GGA-PBEsol run on Zr-Au-Cu compound Zr2AuCu in I4/mmm (remark: doubtful) finished: direction-averaged Drude plasma frequency = 6.566 eV, ω_p (basal plane) = 6.889 eV
PBEsol+DMFT run on Mn2GeSe4 in I-42m finished: maximum dynamically screened moment of a d shell in the paramagnetic state = 4.698 μB, largest unscreened (instantaneous) d-shell local moment = 4.731 μB
PET-OMat-S (machine-learned potential) run on ordered Hf1.5Ti0.5CN in Cmmm finished: frequency of the lowest Γ-point optical mode (negative values denote imaginary frequencies) = 95.38 cm-1
r²SCAN+rVV10 run on ordered CdS0.2Te0.8 in R3m finished: atomic volume = 32.6 Å³ per atom
r²SCAN+D3(BJ)-ATM run on HfTa2V3C6 (hafnium tantalum vanadium carbide) in P4/mmm finished: mean density of states in a window of roughly ±0.4 eV centred on E_F = 0.478 states/eV per atom
LDA run on Ca-Pt-Al compound CaPt3Al2 in P6/mmm finished: formation energy per atom = -1.06 eV atom⁻¹
Stillinger-Weber (force field) run on Cd7Se5Te2 in R3m finished: G_VRH = 26.40 GPa, VRH Young's modulus = 67.17 GPa, elastic modulus C11 = 85.05 GPa, elastic modulus C12 = 31.31 GPa, elastic modulus C13 = 29.32 GPa, elastic modulus C33 = 92.22 GPa
GGA-PBEsol run on Sr2PtAuN in P4/mmm finished: frequency of the lowest Γ-point optical mode (negative values denote imaginary frequencies) = 37.77 cm-1, phonon-limited basal-plane resistivity at 300 K = 18.76 μΩ-cm, ρ_c (phonon-limited, 300 K) = 5.495 μΩ-cm, electron-phonon coupling constant λ = 0.194, electron mean free path (EMFP) at 300 K = 15.59 nm
AM05 run on Sc2Ni3Rh3B4 (scandium nickel rhodium boride) in Cmmm (remark: doubtful: it includes the strain energy of another functional's geometry) finished: formation energy per atom = -0.62 eV atom⁻¹
r²SCAN+rVV10 run on ordered NbSi0.75Ge0.25S in I-42m finished: frequency of the lowest Γ-point optical mode (negative values denote imaginary frequencies) = 102.2 cm-1
GGA-PBEsol run on Li4BaAs2 (lithium barium arsenide) in R-3m finished: atomic volume = 20.1 Å³ per atom
HSE run on ordered Sn0.5Ge0.2Si0.3 in Imm2, -0.8% biaxial strain parallel to (100) finished: atomic volume = 27.3 Å³ per atom
GGA-PBEsol run on FeS in P63/mmc finished: formation energy per atom = -0.42 eV atom⁻¹ [experiment: FeS (troilite, P-62c): formation enthalpy = -101.67 kJ/mol (single crystal, 298.15 K)]
SCAN+rVV10 run on ordered PtGe0.5Si0.5 in Fm-3m finished: formation energy per atom = -0.17 eV atom⁻¹
HSE run on GeSi2 in I-4m2 finished: theoretical minimum direct band gap = 1.195 eV
r²SCAN run on Sr-Ni-Al compound SrNi2Al9 in P6/mmm finished: phonon-limited basal-plane resistivity at 300 K = 24.24 μΩ-cm, ρ_c (phonon-limited, 300 K) = 14.83 μΩ-cm, electron-phonon coupling constant λ = 0.333, electron mean free path (EMFP) at 300 K = 10.58 nm